Compound & Space group & System & Method & Remark & Result \\
\hline
V & Im$\bar{3}$m, no. 229 & F$_\text{i}$, F$_{2}$ partial pressure of 1 bar, provided no compound precipitates & r2SCAN+rVV10 on rescaled r2SCAN geometries & not checked against measurements; run without spin, though r2SCAN would give the crystal moments; beyond the dilute limit, so only a formal value & log10 of the equilibrium concentration of dissolved F in atoms per host atom at 100 °C 30.7; log10 of the equilibrium concentration of dissolved F in atoms per host atom at 400 °C 15.3; log10 of the equilibrium concentration of dissolved F in atoms per host atom at 800 °C 8.2 \\
amorphous In-Ga oxide (In:Ga = 1:1) & - & In atom (bonded to 6 O; 2.67 Å from the defect) at an O vacancy holding one H (charge +1; as H on metal; the missing O was bonded to 3 In and 1 Ga; nearest metals In at 2.5 Å, In at 2.5 Å, In at 2.7 Å, Ga at 2.7 Å and In at 3.0 Å) & LAK on r2SCAN geometries & such values missed their lab check, which had only other elements; a learned potential made the glass; includes a lasting rearrangement of the glass & indium-115 quadrupolar coupling C_Q -202 MHz \\
gaseous Fe(CO)3(NCMe) & - & name: (acetonitrile)tricarbonyliron & r2SCAN-D4//ωB97X-D3(BJ) & not checked against measurements; the ion may have a lower form & adiabatic electron affinity including structural rearrangement of the anion 2.03 eV \\
one Ta adatom at the triangular-microfaceted B step of the Pt(111) surface & - & - & RPBE & the same calculation in r2SCAN+rVV10 missed its lab check on barriers; the adatom is metastable, as it's lower once it enters or rearranges the surface; the program warned about an electronic state & hopping barrier for interlayer transport down the step, measured from the upper-edge site 0.849 eV; exchange barrier for interlayer transport down the step, measured from the upper-edge site 0.087 eV; Ehrlich–Schwoebel barrier for exchange (step-descent saddle energy minus terrace saddle energy) 0.129 eV \\
α-Al$_{2}$O$_{3}$ & - & Si$_\text{Al}$–Zr$_\text{Al}$ complex, charge +1, spin 1/2, about C1 symmetry, nucleus: Al with 6 O at 1.83 to 2.03 Å, 3.53 Å from the atom with the most spin & HSE06 & this charge is never the stable one; the isotropic part lacks core polarization & smallest-magnitude principal component of A(²⁷Al) 25.4 MHz; principal ²⁷Al hyperfine coupling of second-largest magnitude 25.6 MHz; largest-magnitude principal value of the ²⁷Al hyperfine tensor 29.5 MHz \\
a-InZnO (In:Zn = 2:1) & - & H atom (of a hydroxyl; nearest O at 0.975 and 2.19 Å; its O has Zn at 2.05 Å (which has 4 O), In at 2.21 Å (5 O), In at 2.26 Å (4 O)) at interstitial H (charge -1; as a hydroxyl; nearest metals Zn at 2.5 Å, Zn at 2.6 Å, Zn at 2.6 Å, In at 2.7 Å and In at 2.8 Å) & r2SCAN & such values missed their lab check, which had only other elements; a learned potential made the glass; it may ionize in a larger cell; metals trap two of the electrons, and in HSE06 such forms are almost never as stable as charge +1 & NQCC C_Q for ²H 0.272 MHz; quadrupolar asymmetry 0.06 \\
SiBrCl adsorbed on Si-terminated Mo5Si3(110) & - & - & optB88-vdW//rev-vdW-DF2 & the same calculation in rev-vdW-DF2 missed its lab check & E$_{f}$ (vs. HCl(g), SiH$_{4}$(g), HBr(g), H$_{2}$(g)) -2.85 eV \\
triply charged cation [Ru(C$_{6}$H$_{18}$N$_{4}$)(H$_{2}$O)$_{2}$]³⁺ in water & - & octahedral, doublet, ligand bound by 4 amine N; ligand, in any protonation state: triethylenetetramine & ωB97M-V/SMD//B3LYP-D4 with no outer waters & - & Ru IAO atomic charge 1.23 e; intrinsic atomic orbital charge on the triethylenetetramine ligand 1.36 e; IAO charge per coordinated H2O (avg.) 0.21 e; net atomic charge of the most positive H from IAO population analysis 0.450 e; Ru atomic spin density 1.00 \\